Simulation summary

Formula & Symmetry & Case & Theory & Remark & Isotropic surface stress f (tensile positive) [N/m] \\
\hline
Zn2SnSe4 & I-42m & (001) surface, ending in half a plane of Sn over 2 Se & r2SCAN+rVV10 & - & 1.0 \\
beta-TiFeH & Pmma & (100) surface, ending in half a plane of H over TiFe & r²SCAN & - & 1.7 \\
La$_2$Al$_2$Ge & Cmcm & (0 1 0) slab, outermost layer La, subsurface Ge & r²SCAN & - & 1.1 \\
ScRhSi & Pnma & (1 0 0) slab, outermost layer Sc, subsurface Rh & r²SCAN & - & 0.7 \\
Ba$_2$Sb$_2$O$_2$Se$_3$ & C2/m & (0 0 1) slab, outermost layer half a plane of Se, subsurface Sb, Se and O & r2SCAN+rVV10 & - & -0.2 \\
B2 NiGa & - & (1 1 1) slab, outermost layer half a plane of Ni, subsurface Ga & r²SCAN & - & 3.3 \\
BaPd$_2$P$_4$ & I4/mmm & (1 1 0) slab, outermost layer half a plane of Ba, subsurface 2 P & r²SCAN & - & -0.8 \\
MgTaCoIr & F-43m & (1 0 0) slab, outermost layer half a plane of MgTa, subsurface CoIr & r²SCAN & - & 2.1 \\
cubic NiP2 & Pa-3 & (100) surface, ending in P over Ni & r²SCAN & - & -2.8 \\
SrIn$_3$ & P6$_3$/mmc & (10-11) slab, outermost layer 2 In, subsurface Sr & r²SCAN & - & 0.1 \\
NaPrTiO$_4$ & P4/nmm & (1 0 1) slab, outermost layer O, subsurface Pr & r²SCAN & 4f levels left out & 1.3 \\
Ca$_2$CuGe$_2$ & C2/m & (2 0 -1) slab, outermost layer Ca, subsurface CaGe & r²SCAN & - & 0.8 \\
rock-salt ScSe & Fm-3m & (1 1 0) slab, outermost layer ScSe, subsurface ScSe & r²SCAN & - & 1.3 \\
BaCoN$_3$ & C2/m & (0 0 1) slab, outermost layer N, subsurface N and Ba & r²SCAN & - & -0.1 \\
K2Te3 & Pnma & (210) surface, ending in KTe over Te & r2SCAN+rVV10 & - & 0.4 \\
Cu$_2$MnGeS$_4$ & Pmn2$_1$ & (1 2 0) slab, outermost layer CuS, subsurface MnS and S & r²SCAN & - & -0.1 \\
SrCu2Sb2 & P4/nmm & (112) surface, ending in CuSb over Sr2Cu2Sb2 & r²SCAN & - & 0.7 \\
RbGdSe$_2$ & R-3m & (10-11) slab, outermost layer half a plane of Rb, subsurface Se & r2SCAN+rVV10 & - & 0.4 \\
Hf$_4$CoP & P4/mcc & (0 0 1) slab, outermost layer half a plane of CoP, subsurface 4 Hf & r²SCAN & - & 1.1 \\
ZrRhSn & P-62c & (10-10) surface, ending in Zr over Zr and 2 Rh & r²SCAN & - & 2.2 \\
Zr$_2$TiN & Immm & (0 0 1) slab, outermost layer Zr, subsurface TiN & r²SCAN & - & 1.9 \\
ThSiSe & I4/mmm & (1 0 3) slab, outermost layer half a plane of Si, subsurface Se & r²SCAN & - & 1.3 \\
Mo$_3$NiB$_3$ & Cmcm & (0 0 1) slab, outermost layer half a plane of Ni, subsurface MoB & r²SCAN & - & 3.8 \\
CuWO$_4$ & P-1 & (1 0 0) slab, outermost layer O, subsurface O, CuW, O, O and O & r²SCAN & - & 0.4 \\
GdSi & Pnma & (0 0 1) slab, outermost layer GdSi, subsurface GdSi & r²SCAN & - & 0.4 \\
Ho2Al3Si2 & C2/m & (001) surface, ending in half a plane of Al over Al and Ho & r²SCAN & - & 0.4 \\
CoAl$_2$Si$_2$ & C2/m & (0 1 0) slab, outermost layer CoAl$_2$Si$_2$, subsurface CoAl$_2$Si$_2$ & r²SCAN & - & 2.7 \\
Y$_2$Co$_3$Al$_9$ & Cmcm & (1 0 0) slab, outermost layer CoAl$_2$, subsurface Y & r²SCAN & - & 1.7 \\
Y$_2$Mo$_2$C$_3$ & C2/m & (3 1 -1) slab, outermost layer Mo, subsurface Y$_2$C$_3$ & r²SCAN & - & 1.2 \\
Gd5Fe2B6 & R-3m & (0001) surface, ending in half a plane of Gd over 2 Gd & r²SCAN & - & 1.0 \\
Y$_5$MgCu$_4$ & P4/mmm & (1 0 1) slab, outermost layer Cu, subsurface Y and Cu & r²SCAN & - & 0.6 \\
Cs$_2$PSe$_5$ & P-1 & (0 0 1) slab, outermost layer Se, subsurface Cs & r2SCAN+rVV10 & - & 0.0 \\